## LiBaGe2 [No. 62]
HSE06+SOC results
S_undoped(300 K): 1 μV K⁻¹
S_undoped(600 K): 1 μV K⁻¹
S_undoped(900 K): 3 μV K⁻¹